{"formula": "β-Si3N4(0001) (NH2: 6.0 nm⁻², NH: 6.0 nm⁻²)", "case": "band of the antisymmetric C-H stretch of CH3 bonded to O (mixed with the symmetric C-H stretch of CH3 bonded to C; 2 modes per cell) at the reacting site after the step N-H* + Hf(MeCp)2Me(OMe) → N-Hf(MeCp)2(OMe)* + CH4, 1.5 nm² cell", "xc": "rev-vdW-DF2", "remark": "not checked against measurements; the product may have lower forms", "infrared intensity (per cell, field normal to the surface) [km/mol]": 23}
{"formula": "α-cristobalite SiO2(101) with 4.9 single silanols per nm²", "case": "band of the bend of SH bonded to Hf (mixed with the torsion of OH bonded to Si; one mode per cell) at the reacting site after the step O-HfCl3* + H2S → O-HfCl2(SH)* + HCl (earlier: HfCl4 binds at O-H and loses Cl as HCl), 1.6 nm² cell", "xc": "rev-vdW-DF2", "remark": "not checked against measurements; the product may have lower forms", "infrared intensity (per cell, field normal to the surface) [km/mol]": 0.0}